Computed values

We ran HSE06 on monoclinic InGeSb (Cm) and found that its bulk modulus is 39 GPa.
We ran PET-OMat-S (machine-learned potential) on tetragonal Ni₅GeAl (P4/mmm) and found that its bulk modulus is 152 GPa.